Simulation summary

Calculations on a neutral Y antisite on the Nb site in Y2Nb2C3 (P-1) (relative to the pure elements, supercell of 35 atoms) with HSE06 hybrid DFT (remark: doubtful: it includes the strain energy of another functional's geometry) yield an E_f of 0.94 eV. With MACE-MPA-0 (machine-learned potential), we obtain for a neutral Pu vacancy in PuNi2Si2 (I4/mmm) (relative to the pure elements, supercell of 40 atoms) an E_f of 3.50 eV. With HSE06 hybrid DFT, we obtain for a neutral C vacancy in Sn3Ge4C (P3m1) (relative to the pure elements, supercell of 32 atoms) (remark: doubtful: it includes the strain energy of another functional's geometry) an E_f of -2.24 eV. With rMS-RPBEl, we obtain for the neutral N interstitial in Y2RhGa6 (P-3) (relative to the pure elements, supercell of 27 atoms) (remark: doubtful: it includes the strain energy of another functional's geometry) an E_f of 0.72 eV. With HSE06+D3(BJ), we obtain for a neutral Se antisite on the S site (next to 3 Zr) in HfZr2S4Se2 (P-3m1) (relative to the pure elements, supercell of 36 atoms) (remark: doubtful: it includes the strain energy of another functional's geometry) an E_f of 0.47 eV. With r2SCAN meta-GGA, we obtain for a neutral Al vacancy (next to 4 As) in Ga3Al2PAs4 (P1) (relative to the pure elements, supercell of 30 atoms) an E_f of 4.33 eV. Calculations on a neutral Nb vacancy in VTa2NbC4 (I-4m2) (relative to the pure elements, supercell of 32 atoms) with PET-OMat-S (machine-learned potential) yield an E_f of 4.00 eV. Calculations on the neutral B interstitial in Y3Cu2Ga7 (R-3m) (relative to the pure elements, supercell of 48 atoms) with optB88-vdW (remark: doubtful: it includes the strain energy of another functional's geometry) yield an E_f of 2.14 eV. With DFT (PBEsol), we obtain for a neutral In antisite on the As site (site 7 of 7) in In2Al5As7 (Cm) (relative to the pure elements, supercell of 42 atoms) (remark: doubtful) an E_f of 3.17 eV. Calculations on a neutral Hf vacancy in VHfNbC3 (P3m1) (relative to the pure elements, supercell of 24 atoms) with DFT-LDA (remark: doubtful: it includes the strain energy of another functional's geometry) yield an E_f of 7.50 eV. With SG4, we obtain for a neutral Ga vacancy (site 1 of 7) in InGa7As2Sb6 (P1) (relative to the pure elements, supercell of 32 atoms) (remark: doubtful: it includes the strain energy of another functional's geometry) an E_f of 1.96 eV. Calculations on a neutral Pb vacancy (site 4 of 4) in Pb6Se5Te (Pmmm) (24-atom cell, from the pure elements) with HSE06 hybrid DFT (remark: doubtful: it includes the strain energy of another functional's geometry) yield an E_f of 2.67 eV. With SevenNet-l3i5 (machine-learned potential), we obtain for a neutral Zr antisite on the Co site in Zr4CoCu3 (Pmm2) (relative to the pure elements, supercell of 32 atoms) an E_f of 1.51 eV. With DFT (PBEsol), we obtain for a neutral In vacancy in YZnIn2 (P4/mmm) (relative to the pure elements, supercell of 32 atoms) an E_f of 1.66 eV. With rVV10, we obtain for a neutral S vacancy (site 1 of 2) in TiMo3S2Se6 (P3m1) (relative to the pure elements, supercell of 48 atoms) an E_f of 3.40 eV. With PET-OMat-S (machine-learned potential), we obtain for a neutral H interstitial in LiO (P42/mnm) (32-atom cell, Li-rich) an E_f of -0.80 eV.